DFT results

Crystal & Symmetry & System & Theory & Remark & Result \\
\hline
Ag2CdSiSe4 & Fmm2 & - & HSE06@PBE & - & computed energy band gap 1.34 eV \\
PbCd$_2$S$_3$ & No. 44 & - & DFT-PBEsol & - & formation energy -0.51 eV atom⁻¹ \\
Li4Na2HgPb & P4/mmm & +0.8% biaxial strain in the (001) plane & WC & - & computed energy band gap 0.00 eV \\
3C-AlN & - & under biaxial strain of -1.6% in the (001) plane & MEAM (force field) & - & E$_{strain}$ 3.423 meV atom⁻¹; mean in-plane stress σ$_∥$ (positive = tensile) -3.421 GPa \\
HfCoNiSi2 & I-4m2 & +1.5% biaxial strain in the (100) plane & DFT-PBE & - & net magnetization 0.15 μ_B/atom \\
Ba$_3$IrMn$_2$O$_9$ & No. 160 & - & rSCAN & doubtful & mean density of states in a window of roughly ±0.4 eV centred on E$_F$ 0.254 states/eV per atom; spin polarization around the Fermi energy -69.63 % \\
Mn3Fe2Ni & Pmm2 & - & MEAM (force field) & - & G$_{VRH}$ 48.47 GPa; E$_{Hill}$ 131.5 GPa \\
Ta$_2$O$_5$ & No. 25 & under biaxial strain of -0.8% in the (001) plane & SevenNet-l3i5 (machine-learned potential) & doubtful & E$_{strain}$ 1.890 meV atom⁻¹; mean in-plane stress σ$_∥$ (positive = tensile) -2.645 GPa \\